Calculated properties

A surface Si atom (bonded to 3 Co and 2 Si, and to Cl and Ti of the adsorbate; level with the adsorbate-free surface's top heavy atom; one of 2 alike) beside intact adsorbed TiCl4 on CoSi<sub>2</sub>(111) (bare, Si-Co-Si termination) (coverage 0.91 per nm²) was studied in r2SCAN+rVV10 (remark: at best metastable, as a reacted form is lower), where its shortest Si-Co bond distance equals 2.24 Å, its length of the longest silicon–cobalt bond equals 2.29 Å, its shortest Si–Si bond length equals 2.56 Å, its longest Si-Si bond distance equals 2.58 Å, its length of the Si-Cl bond to the adsorbed species equals 2.25 Å and its length of the Si-Ti bond to the adsorbed species equals 2.89 Å.